DFT results

| Compound | Symmetry | Method | Remark | Result |
|---|---|---|---|---|
| Zr2MoAu | P4/mmm | r2SCAN meta-GGA | - | elastic constant (C11) 236 GPa; elastic constant (C12) 118 GPa; elastic constant (C13) 110 GPa; elastic constant (C33) 192 GPa; elastic constant (C44) 35.7 GPa; elastic constant (C66) 30.3 GPa |
| rhombohedral VZn3Ga3 | R-3m, no. 166 | r2SCAN meta-GGA | - | elastic constant (C11) 218 GPa; elastic constant (C12) 66.8 GPa; elastic constant (C13) 49.8 GPa; elastic constant (C33) 185 GPa; elastic constant (C44) 51.9 GPa; elastic constant (C14) 11.8 GPa |
| Tl3PbCl5 | P41 | r2SCAN+rVV10 | - | elastic constant (C16) 1.4 GPa |
| hexagonal La3RhIrPtSn3 | P-6, no. 174 | r2SCAN meta-GGA | - | elastic constant (C11) 154 GPa; elastic constant (C12) 67.0 GPa; elastic constant (C13) 82.6 GPa; elastic constant (C33) 172 GPa; elastic constant (C44) 50.1 GPa |
| Ba3ZnFe2O9 | P-3m1 | r2SCAN+U | - | elastic constant (C11) 237 GPa; elastic constant (C12) 84.7 GPa; elastic constant (C13) 65.4 GPa; elastic constant (C33) 247 GPa; elastic constant (C44) 58.4 GPa; elastic constant (C14) 24.2 GPa |
| orthorhombic MgCuAl4 | Cmcm, no. 63 | r2SCAN meta-GGA | - | elastic constant (C11) 144 GPa; elastic constant (C12) 36.3 GPa; elastic constant (C13) 60.2 GPa; elastic constant (C22) 182 GPa; elastic constant (C23) 65.4 GPa; elastic constant (C33) 119 GPa |
| cubic Sr6HfO8 | Fm-3m, no. 225 | r2SCAN meta-GGA | - | elastic constant (C11) 177 GPa; elastic constant (C12) 52.1 GPa; elastic constant (C44) 57.0 GPa |
| triclinic C20H14N6PdS4 | P-1, no. 2 | r2SCAN+rVV10 | - | elastic constant (C45) 1.0 GPa; elastic constant (C46) -1.0 GPa; elastic constant (C56) 0.0 GPa |
| orthorhombic La3YNi4 | Pmm2, no. 25 | r2SCAN meta-GGA | - | elastic constant (C44) 28.6 GPa; elastic constant (C55) 15.1 GPa; elastic constant (C66) 17.3 GPa |
| orthorhombic Sc2MgIn3 | Cmmm, no. 65 | r2SCAN meta-GGA | - | elastic constant (C11) 105 GPa; elastic constant (C12) 46.0 GPa; elastic constant (C13) 58.0 GPa; elastic constant (C22) 104 GPa; elastic constant (C23) 40.2 GPa; elastic constant (C33) 96.3 GPa |
| tetragonal Sc2Cu4ZnGa3 | P-4m2, no. 115 | r2SCAN meta-GGA | elastically unstable | elastic constant (C11) 71.5 GPa; elastic constant (C12) 137 GPa; elastic constant (C13) 110 GPa; elastic constant (C33) 129 GPa; elastic constant (C44) 43.7 GPa; elastic constant (C66) 51.6 GPa |
| orthorhombic BaSb2Xe5F22 | Fmmm, no. 69 | r2SCAN meta-GGA | elastically unstable | elastic constant (C44) 8.7 GPa; elastic constant (C55) 9.7 GPa; elastic constant (C66) -1.6 GPa |
| tetragonal Y3Co2Pd | P4/mmm, no. 123 | r2SCAN meta-GGA | - | elastic constant (C11) 154 GPa; elastic constant (C12) 48.1 GPa; elastic constant (C13) 46.9 GPa; elastic constant (C33) 154 GPa; elastic constant (C44) 39.7 GPa; elastic constant (C66) 46.8 GPa |
| hexagonal CaZrNi2As2 | P63/mmc, no. 194 | r2SCAN meta-GGA | - | elastic constant (C11) 223 GPa; elastic constant (C12) 101 GPa; elastic constant (C13) 63.3 GPa; elastic constant (C33) 131 GPa; elastic constant (C44) 47.5 GPa |
| orthorhombic chrome carbide | - | r2SCAN meta-GGA | - | elastic constant (C44) 212 GPa; elastic constant (C55) 172 GPa; elastic constant (C66) 185 GPa |
| monoclinic CaAg2(SeO3)2 | C2/m, no. 12 | r2SCAN meta-GGA | elastically unstable | elastic constant (C44) -1.3 GPa; elastic constant (C55) 32.8 GPa; elastic constant (C66) 9.6 GPa; elastic constant (C15) 32.6 GPa; elastic constant (C25) -1.9 GPa; elastic constant (C35) -1.1 GPa |
| spinel CuInSnS4 | Imma, no. 74 | r2SCAN meta-GGA | - | elastic constant (C44) 47.3 GPa; elastic constant (C55) 50.9 GPa; elastic constant (C66) 22.1 GPa |
| triclinic gold(I,III) chloride | P-1, no. 2 | r2SCAN+rVV10 | - | elastic constant (C45) 1.6 GPa; elastic constant (C46) -1.8 GPa; elastic constant (C56) -0.2 GPa |
| Co2Ni8Ir | C2/m | r2SCAN meta-GGA | - | elastic constant (C11) 380 GPa; elastic constant (C12) 189 GPa; elastic constant (C13) 116 GPa; elastic constant (C22) 304 GPa; elastic constant (C23) 201 GPa; elastic constant (C33) 375 GPa |
| rhombohedral Sc6UO12 | R-3, no. 148 | r2SCAN meta-GGA | - | elastic constant (C15) 6.6 GPa |
| monoclinic Na5OsO6 | C2/m, no. 12 | r2SCAN meta-GGA | - | elastic constant (C11) 127 GPa; elastic constant (C12) 39.9 GPa; elastic constant (C13) 30.8 GPa; elastic constant (C22) 134 GPa; elastic constant (C23) 28.7 GPa; elastic constant (C33) 136 GPa |
| monoclinic TlIn5S6 | P21/m, no. 11 | r2SCAN+rVV10 | - | elastic constant (C11) 80.5 GPa; elastic constant (C12) 29.9 GPa; elastic constant (C13) 27.0 GPa; elastic constant (C22) 87.3 GPa; elastic constant (C23) 24.9 GPa; elastic constant (C33) 52.9 GPa |
| tetragonal Au3InSn2 | I4/mmm, no. 139 | r2SCAN meta-GGA | elastically unstable | elastic constant (C11) 87.1 GPa; elastic constant (C12) 93.3 GPa; elastic constant (C13) 51.6 GPa; elastic constant (C33) 146 GPa; elastic constant (C44) -1.4 GPa; elastic constant (C66) 43.8 GPa |
| tetragonal LaPdAlN | P4/nmm, no. 129 | r2SCAN meta-GGA | - | elastic constant (C11) 153 GPa; elastic constant (C12) 97.9 GPa; elastic constant (C13) 96.4 GPa; elastic constant (C33) 228 GPa; elastic constant (C44) 61.0 GPa; elastic constant (C66) 73.3 GPa |
| triclinic C18H14N4 | P-1, no. 2 | r2SCAN+rVV10 | - | elastic constant (C24) 3.2 GPa; elastic constant (C25) 5.3 GPa; elastic constant (C26) 4.9 GPa; elastic constant (C34) 3.2 GPa; elastic constant (C35) 9.0 GPa; elastic constant (C36) 7.3 GPa |
| tetragonal Ca2CoPt3Si4 | P-4m2, no. 115 | r2SCAN meta-GGA | - | elastic constant (C11) 196 GPa; elastic constant (C12) 74.3 GPa; elastic constant (C13) 112 GPa; elastic constant (C33) 203 GPa; elastic constant (C44) 62.4 GPa; elastic constant (C66) 42.2 GPa |
| orthorhombic Sc6Ni2In | Immm, no. 71 | r2SCAN meta-GGA | - | elastic constant (C11) 113 GPa; elastic constant (C12) 60.1 GPa; elastic constant (C13) 68.5 GPa; elastic constant (C22) 120 GPa; elastic constant (C23) 41.1 GPa; elastic constant (C33) 121 GPa |
| Y5As4Te | C2/m | r2SCAN+rVV10 | - | elastic constant (C44) 49.5 GPa; elastic constant (C55) 61.4 GPa; elastic constant (C66) 76.5 GPa; elastic constant (C15) -7.3 GPa; elastic constant (C25) -17.0 GPa; elastic constant (C35) 25.0 GPa |
| Ba4Sr | I4/m | r2SCAN meta-GGA | elastically unstable | elastic constant (C16) -6.3 GPa |
| monoclinic Y4AuTe2Se | P2/m, no. 10 | r2SCAN+rVV10 | - | elastic constant (C44) 45.1 GPa; elastic constant (C55) 48.4 GPa; elastic constant (C66) 37.0 GPa; elastic constant (C15) -18.6 GPa; elastic constant (C25) 23.7 GPa; elastic constant (C35) 0.7 GPa |
| rhombohedral Ca3Mg7Al2 | R-3m, no. 166 | r2SCAN meta-GGA | - | elastic constant (C11) 53.8 GPa; elastic constant (C12) 29.3 GPa; elastic constant (C13) 19.5 GPa; elastic constant (C33) 80.4 GPa; elastic constant (C44) 27.8 GPa; elastic constant (C14) 5.7 GPa |
| rhombohedral potassium hexafluorophosphate | R-3, no. 148 | r2SCAN meta-GGA | - | elastic constant (C11) 40.1 GPa; elastic constant (C12) 13.3 GPa; elastic constant (C13) 10.3 GPa; elastic constant (C33) 48.3 GPa; elastic constant (C44) 8.4 GPa; elastic constant (C14) 3.6 GPa |